Calculated properties

Calculations on Mg2Tl [P-62m] with HSE06 yield a DOS within ~0.2 eV of EF of 0.321 states/eV per atom.
Calculations on Sc2In2S [R-3m] with LDA yield a DOS within ~0.2 eV of EF of 0.665 states/eV per atom.
With HSE06, we obtain for Ag8P [I4/mmm] a DOS within ~0.2 eV of EF of 0.231 states/eV per atom.
Calculations on the (101) surface of YCu4Zn2 [I4/mmm] (3.9 Å film) with HSE06 yield a DOS within ~0.2 eV of EF of 0.431 states/eV per atom.
With LDA, we obtain for the Ir2Si (001) surface [Pnma] (film 3.8 angstroms in thickness) a DOS within ~0.2 eV of EF of 1.193 states/eV per atom.
Calculations on a (110)-cut slab of PtAg (t_film ≈ 8 Å, surface ∥ parent {100}_cubic, outermost Ag → Au) with r2SCAN yield a DOS within ~0.2 eV of EF of 0.679 states/eV per atom.
Calculations on ScPd [Cmcm] with MS-PBEl yield a DOS within ~0.2 eV of EF of 0.661 states/eV per atom and an average electron speed at the Fermi level of 4.444 10⁵ m/s.
Calculations on Ti4MnCo5 [P4/mmm] with r2SCAN yield a DOS within ~0.2 eV of EF of 0.432 states/eV per atom, a spin polarisation in the vicinity of the Fermi level of 64.97 %, a Hill shear modulus of 91.52 GPa, an E_VRH of 230.6 GPa, a C11 of 267.4 GPa and a C12 of 110.9 GPa.